Calculated properties

Calculations on AsB₂Mg₂PdRh₄ (No. 127) with DFT (PBEsol) yield a PBEsol orientation-averaged coefficient of linear thermal expansion α at 300 K in the full quasiharmonic approximation of 11.7 ×10⁻⁶ K⁻¹ and a fraction of the positive thermal expansion canceled by negative-Grüneisen modes at 300 K (PBEsol) of 0.0 %.